clean Si(001)-2×1, strained by +1.5% in its plane, neutral As atom on Si's site, 2.44 nm² cell
functional: r2SCAN+rVV10
remark: a carrier lies partly on the slab's underside; the reference's carrier lies at the surface, so it depends on that one's depth
mean length of the As atom's bonds to the host (in the top atomic layer): 2.43 Å
mean length of the As atom's bonds to the host (in the second atomic layer): 2.45 Å
mean length of the As atom's bonds to the host (in the third atomic layer (between the dimer rows)): 2.47 Å
mean length of the As atom's bonds to the host (in the third atomic layer (under a dimer row)): 2.42 Å
mean length of the As atom's bonds to the host (in the fourth atomic layer (between the dimer rows)): 2.47 Å
mean length of the As atom's bonds to the host (in the fourth atomic layer (under a dimer row)): 2.42 Å